Computed values

TASK run on substitutional N on an O site near the amorphous HfO2/amorphous InGaZn4O7 interface, 5.5 Å deep in the a-HfO2 layer measured from interface 2, bonded to 4 Hf (remark: one site in one model; a metastable level in HSE06; includes a wider rearrangement of the stack; not converged with the cell's size; the same calculation in HSE06 missed its lab check) finished: E(+4/+3) − E_V, with E_V of amorphous InGaZn4O7 = 1.22 eV, E(+3/+2) − E_V, with E_V of amorphous InGaZn4O7 = 1.94 eV, E(+2/+1) − E_V, with E_V of amorphous InGaZn4O7 = 1.81 eV, E(+1/0) − E_V, with E_V of amorphous InGaZn4O7 = 1.28 eV
HSE run on interstitial oxygen near the interface between amorphous Al2O3 and the underlying amorphous InGaZn4O7, 0.7 Å into the amorphous Al2O3 from interface 1, bonded to 1 Al + 3 Zn at charge +1, bonded to 1 Al + 1 Ga + 1 Zn at charge -2 (remark: one site in one model; the defect moves or rebonds away from this site; not converged with the cell's size; this method missed its lab check) finished: E(0/-2) − E_V, with E_V of amorphous InGaZn4O7 = 1.30 eV, (0/-2) charge transition level below the CBM of amorphous InGaZn4O7 = 1.17 eV, E(0/-2) − E_V, with E_V of amorphous Al2O3 = 1.19 eV, (0/-2) charge transition level below the CBM of amorphous Al2O3 = 4.25 eV